AlN, Hg dopant on an Al site (HgAl), charge +1, spin 1, about Cs symmetry, nucleus: N with 3 Al at 1.85 to 1.90 Å and 1 Hg at 2.11 Å, 3.52 Å from the atom with the most spin, mean of 2 alike by HSE06 hybrid DFT -> PAW-sphere p spin population of the atom 0.122 electrons
monoclinic ZrO<sub>2</sub>, N dopant on an O site next to an Al dopant on a Zr site (NO–AlZr), charge -1, spin 1/2, on the O site with 3 Zr at a mean 2.09 Å, about C1 symmetry, nucleus: O with 3 Zr at 2.05 to 2.16 Å, 2.82 Å from the atom with the most spin by HSE06 hybrid DFT (remark: this charge is never the stable one) -> PAW-sphere p spin population of the atom 0.024 electrons
HfO2 (space group Pca21), Y on Hf's site next to a vacancy of O, charge +2, spin 1/2, on the O site with 3 Hf at a mean 2.10 Å, about C1 symmetry, nucleus: O with 3 Hf at 2.05 to 2.33 Å and 1 O at 2.30 Å, 2.3 Å from the atom with the most spin by HSE06 hybrid DFT (remark: the electron may be partly the host's own) -> PAW-sphere p spin population of the atom 0.313 electrons
corundum (Al<sub>2</sub>O<sub>3</sub>), Zr dopant on an Al site next to a N dopant on an O site (ZrAl–NO), charge +1, spin 1/2, about C1 symmetry, nucleus: O with 3 Al at 1.85 to 2.01 Å and 1 Zr at 1.97 Å, 4.07 Å from the atom with the most spin by HSE06 hybrid DFT -> PAW-sphere p spin population of the atom 0.014 electrons
GaN, Ru dopant on a Ga site (RuGa), charge +2, spin 1/2, about Cs symmetry, nucleus: N with 1 Ru at 1.88 Å and 3 Ga at 2.02 to 2.07 Å, 1.88 Å from the atom with the most spin by HSE06 hybrid DFT -> PAW-sphere p spin population of the atom 0.036 electrons
HfSiO4 (space group I41/amd), Al on Si's site next to Si on Hf's site, charge -2, spin 1/2, about C1 symmetry, nucleus: O with 2 Si at 1.65 to 1.77 Å and 1 Hf at 2.25 Å, 1.77 Å from the atom with the most spin by HSE06 hybrid DFT -> PAW-sphere p spin population of the atom 0.024 electrons